Simulation summary

polar orthorhombic (Pca21) HfO2 with Al on 6.25% of the cation sites and Nb on 6.25% of the cation sites, 0% biaxially strained (001) film, disorder represented by a single Hf28Al2Nb2O64 SQS, concerted polarization flip via Pbcm as the oxygens pass between cations from one side of their plane to the other | DFT (LDA) (remark: not checked against measurements) | switching barrier: 153.8 meV per formula unit | energy of the reversed state relative to the start, with the dopants left in place: 2.9 meV per formula unit | spontaneous polarization (half the charge switched along c): 72.3 μC/cm²
amorphous SiO_x (x = 1.75) in a supercell of composition Si40O70, one He atom, at one cell's bottleneck, in a ring of 8 Si and 8 O atoms, centred 2.39 Å from the nearest atom of the undisturbed glass, closest contact He to O 2.48 Å | r2SCAN on r2SCAN+rVV10 geometries (remark: not checked against measurements; the glass is a bond-switching model) | barrier to permeation (highest point of the easiest path through the glass, relative to the free gas): 0.11 eV | barrier to diffusion (highest point of the easiest path through the glass, relative to the lowest site): 0.12 eV
the reaction Cu(Me-amd)* → Cu* + Me-amd* on Al-terminated θ-CuAl2(001), Me-amd: N,N'-dimethylacetamidinate | harmonic transition-state theory on rev-vdW-DF2 (remark: this method missed its lab check on barriers; the surface itself rearranges; the saddle has no imaginary mode on a rigid slab) | log10 of the backward rate constant in s⁻¹ (300 °C, per site at unit coverages): 8.0
gaseous Ni(EtCp)(SiH3) | PW6B95-D3(BJ)//ωB97X-D3(BJ) (remark: the singlet is spin-contaminated, so the true gap may be twice this) | energy of the singlet relative to the triplet: 33.8 kJ/mol
O-vacancy defect near the interface between GeO2 and Ge(001), 0.6 Å into the amorphous GeO2 from interface 1, total charge 0, reaction: among the atoms of Ge-Ge + NH3, a step that breaks N-H and forms Ge-H | HISS (remark: one path at one site in one model; an end point may not be fully relaxed; the path dips below its start; not checked against measurements) | reaction energy (final less initial state): -0.12 eV
beta-Si3N4 in No. 176, scandium substituting for silicon, charge 0, spin 1/2, about Cs symmetry, nucleus: Si with 4 N at 1.71 to 1.74 Å, 1.74 Å from the atom with the most spin, the lower in isotropic coupling's size of 2 such | DFT-HSE06 (remark: the isotropic part lacks core polarization) | isotropic ²⁹Si hyperfine coupling a: 24.2 MHz | axial ²⁹Si hyperfine coupling b (A∥ = a + 2b): 0.33 MHz
a-In-Ga-O (cation ratio In:Ga = 1:2), O atom (bonded to 2 In and 2 Ga at 1.82 to 2.29 Å), quenched, defect-free, sample ID 6 | r2SCAN with semicore states (remark: such values missed their lab check; a learned potential made the glass) | quadrupole coupling C_Q of ¹⁷O: -2.40 MHz
Ti-substituted Pca2₁ Hf0.5Zr0.5O2, 12.5% of cation sites, (001) layer biaxially strained by -2%, one Hf14Zr14Ti4O64 quasirandom cell, no configurational averaging | r2SCAN+rVV10 | effective coordination number of O: 3.4 | mean bond length of O: 2.101 Å
diffusion of the pair of substitutional Cu and a vacancy on Si sites in bulk fluorite CoSi2 | DFT-r2SCAN (remark: not checked against measurements) | migration barrier: 1.80 eV
CH2CH(O)CCH_ads on rhodium (100) | rev-vdW-DF2 (remark: this method missed its lab check) | formation energy (against CH4(g), H2O(g) and H2(g)): 3.92 eV
the aqueous conversion of [Mo(C2H4NO2)(OH)3(H2O)] (distorted octahedral, triplet, ligand bound by 1 amine N and 1 carboxyl O) to [MoO(C2H4NO2)(OH)(H2O)2] (octahedral, singlet, ligand bound by 1 amine N and 1 carboxyl O), balanced by liquid water; ligand, in any protonation state: glycinate | r2SCAN-D4/SMD//B3LYP-D4 with no outer waters (remark: not checked against measurements) | standard Gibbs energy change at 25 °C: 40.8 kJ/mol
α-cristobalite SiO2(101) with 4.9 single silanols per nm², reaction O-H* + O-Mg(C5H5)* → (O)2Mg* + CpH (later ligand exchange; following O-H* + MgCp2 → O-Mg(C5H5)* + CpH; the grafted Mg is bonded to one O and one OH of the surface), 1.63 nm² cell | HSE06-D3(BJ)//r2SCAN+rVV10 (remark: r2SCAN+rVV10 missed its lab check on barriers; a lower path may exist; may be largely strain) | activation barrier: 0.36 eV | reverse barrier (from the adsorbed products): 0.45 eV | overall barrier (largest rise from any state to a later one, desorption included): 0.92 eV
Si2N2O/Si(001), Si atom (bonded to 3 N at 1.67 to 1.74 Å and 1 O at 1.87 Å; 1.9 Å from the defect's centre; 2.1 Å into the amorphous Si2N2O from the interface) at an N vacancy (charge +1; 2.7 Å into the amorphous Si2N2O from the interface) in a stack | HSE06 ΔSCF (remark: atoms' shifts narrowly missed their lab check; one small model of the interface; atoms move off their sites; the frozen core made Si's shifts 12% too large in test molecules; includes this model's interface dipole) | core-level Si 2p binding-energy shift (relative to the mean line inside the Si without the defect): 3.76 eV
clean (001) face of TiSi2 in the C54 structure, O atom (bonded to 2 Si and Ti of the surface) of reacted Mo(CO)6 (split into C6MoO5 (on Si and Ti) and O (on Si and Ti)), coverage 0.64 × 10¹⁴ cm⁻² | r2SCAN+rVV10 (remark: the thin slab distorts; the surface is metastable, as it has a lower form; other products may be lower) | shortest bond length O-Si (to the surface): 1.75 Å | longest bond length O-Si (to the surface): 1.76 Å | bond length O-Ti (to the surface): 2.17 Å | height above the adsorbate-free surface's top heavy atom: 0.8 Å
bare wurtzite ZnO(10-10), ordered monolayer of the phosphonic acid C11H25O3P (R-PO(OH)2 → RPO3H* + H*, R = undecyl, H* on a surface anion), 2.98 molecules per nm², 1 per cell | BEEF-vdW on rev-vdW-DF2 geometries (remark: not checked against measurements) | reaction energy per molecule (from the uncoated surface and the gas, negative if favourable): -3.52 eV
Al substituting for Cu at the coincidence interface of Al-terminated θ-CuAl2(001) with Ta-terminated WC-type TaN(0001), one antisite atom per 1.08 nm², matched at 3:15 surface cells, rotated by 15°, TaN strained by 0.1% and -3.7% | RPBE (remark: not checked against measurements; an idealized interface, with no sites tried inside the TaN) | segregation energy from a substitutional site in bulk CuAl2 (negative if bound) (most stable site): -0.43 eV
periodic (101) heterostructure of rutile-structured TiO2 and ZrO2, 1 cation layers alternating with 3, unstressed Pc phase | HSE06 on r2SCAN+rVV10 geometries (remark: not checked against measurements) | calculated band gap: 4.3 eV
metathesis reaction RhHCl2 + SiH4 → RhH2Cl + SiH3Cl in the gas phase | PBE0-D3(BJ)//ωB97X-D3(BJ) (remark: not checked against measurements; DFT didn't confirm the whole path; the saddle lies below the separated products; part of the path wasn't followed, so the barrier may be higher) | transition-state enthalpy at 298 K (relative to the separated reactants, singlet path): -103.0 kJ/mol
bare Ru(0001), C atom (bonded to H and 2 C, and to Ru of the surface; one of 4 alike) of intact adsorbed RuCp2, coverage 0.99 per nm² | r2SCAN+rVV10 (remark: partly dissociated, with a bond stretched by over 18%) | bond length C-H: 1.08 Å | shortest bond length C-C: 1.43 Å | longest bond length C-C: 1.49 Å | bond length C-Ru (to the surface): 2.20 Å | height above the adsorbate-free surface's top heavy atom: 2.1 Å
rhombohedral AlLaO3 in No. 167, gallium substituting for lanthanum | r2SCAN with HSE06 band edges | highest stable charge: 2 e | lowest stable charge: -2 e
CH3NC(CH3)N* dissociation into CH3CNCH3* + N* on ScSi(010) (Sc/Si termination, c < a < b setting) | r2SCAN+rVV10//rev-vdW-DF2 (remark: not checked against measurements) | reaction energy (each species adsorbed separately): 0.60 eV
aqueous-phase scission of the silicon–oxygen bond in Si(OH)3-OSi(OSiH3)3 (a molecular model for SiO2) by H3PO4, associative attack at 1 molar etchant, with 3 more water molecules included explicitly | r2SCAN-D4/SMD//B3LYP-D4 (remark: this method missed its lab check) | Gibbs energy of the reactant complex relative to the separated reactants (25 °C): 9.2 kJ/mol | Gibbs energy of the first transition state relative to the separated reactants (Si-O forms, 25 °C): 48.6 kJ/mol | Gibbs energy of the first intermediate relative to the separated reactants (adduct, 25 °C): 46.1 kJ/mol | Gibbs energy of the second transition state relative to the separated reactants (H transfer, 25 °C): 55.6 kJ/mol | Gibbs energy of the second intermediate relative to the separated reactants (adduct, 25 °C): 62.6 kJ/mol | Gibbs energy of the third transition state relative to the separated reactants (Si-O breaks, 25 °C): 66.4 kJ/mol
hydroxyl-terminated α-Al2O3(0001) (15.3 μ-OH/nm²), band of the antisymmetric C-H stretch of CH3 bonded to Si (6 modes per cell) at the reacting site before the step O-SiMe3* + TiCl4 → O-TiCl3* + SiMe3Cl (earlier: SiMe3(NMe2) binds at O-H and loses NMe2 as HNMe2), cell covering 1.4 square nanometres | DFT-PBEsol (remark: not checked against measurements) | infrared intensity (per cell, field normal to the surface): 20 km/mol
bixbyite La2O3, tantalum at an interstitial site | DFT-HSE06 | distance from the Ta atom to its nearest neighbour, O (charge +5): 1.99 Å | distance from the Ta atom to its nearest neighbour, O (charge +4): 1.99 Å | distance from the Ta atom to its nearest neighbour, O (charge +3): 2.13 Å | distance from the Ta atom to its nearest neighbour, O (charge +2): 2.24 Å | distance from the Ta atom to its nearest neighbour, O (charge +1): 2.26 Å | distance from the Ta atom to its nearest neighbour, O (charge 0): 2.32 Å
formation of AlCl2* and Cl* from AlCl3* on the Al/Co-terminated CoAl(110) slab with CO preadsorbed at a surface density of 6.6 nm⁻², 0.91 nm² of surface per periodic cell | rev-vdW-DF2 (remark: this method missed its lab check on clean surfaces' barriers; the layer rearranges into a higher form than its reference, and a lower one may exist; the saddle has no imaginary mode on a rigid slab) | activation barrier from the adsorbed reactant: 1.13 eV
2H-MoS2 (P63/mmc) with Sb on 1% of the S sites (3.7×10²⁰ cm⁻³), bulk layered crystal, periodic array of neutral dopants, at the undoped r2SCAN+rVV10 lattice, no spin-orbit coupling | LAK on r2SCAN+rVV10 geometries (remark: not checked against measurements) | band velocity relative to the undoped band's (corrected for the array's band folding, at the Fermi surface): 0.92 | spectral weight kept by the unfolded band (at the Fermi surface): 88 % | share of the band on Sb (at the Fermi surface): 3.8 % | share of the band on the replaced atom before doping (at the Fermi surface): 0.3 %
the gas-phase oxidative addition Pt(CH2CHCH2)2 + H2O → PtH(CH2CHCH2)2(OH) | ωB97X-D3(BJ) | Hirshfeld charge on the Pt in the first reactant: 0.27 e | O-H distance (reacting bond in the second reactant): 0.96 Å | O-H Mayer bond order (reacting bond in the second reactant): 1.00 | Hirshfeld charge on the O in the second reactant: -0.33 e
monolayer PtSe2 supported by a polar CuGaP2Se6 monolayer, √3×√3 supercell stacked on 1×1 with a 30° rotation, lattice mismatch taken up by the polar layer, whose dipole points towards the PtSe2 on its side with Cu | rev-vdW-DF2 (remark: not checked against measurements) | calculated band gap: 1.0 eV
surface reaction Si2H6(ads) → 2 SiH3(ads) on Si-terminated tetragonal WSi2(112) with 18.5 W per nm² coadsorbed, 1.24 nm² of surface per periodic cell | r2SCAN+rVV10//rev-vdW-DF2 (remark: the same calculation in rev-vdW-DF2 missed its lab check on clean surfaces' barriers; the layer is metastable; only an estimate, as no saddle converged; a reactant or product has no intact minimum) | energy of the transition state relative to the gas-phase reactant: -4.61 eV | energy of the transition state less that on the clean surface, both relative to the gas: -4.72 eV
CaF2 in Fm-3m, Be on Ca's site | DFT-r2SCAN | Bader charge of the Be atom (defect charge 0): 1.79 e | Bader charge of the Be atom (defect charge -2): 0.42 e
vanadium silicide (VSi2) in No. 180, nitrogen trapped by the vanadium vacancy | DFT-r2SCAN (remark: not checked against measurements) | log10 of the vacancies per host atom needed to trap half of the N (100 °C): -11.1 | log10 of the vacancies per host atom needed to trap half of the N (400 °C): -6.6 | log10 of the vacancies per host atom needed to trap half of the N (800 °C): -4.6
H at an interstitial site in amorphous In-Ge oxide (In:Ge = 5:1 at. ratio), 155-atom model no. 4 | DD-PBE0 + transition-state theory with r2SCAN prefactors (remark: a learned potential made the glass; the activation energy is too high, to judge by measurements on In-Ga-Zn oxides) | activation energy of the defect's diffusivity (charge +1, 100 to 400 °C): 1.12 eV | log10 of the diffusivity's Arrhenius prefactor in cm²/s (charge +1, 100 to 400 °C): -1.9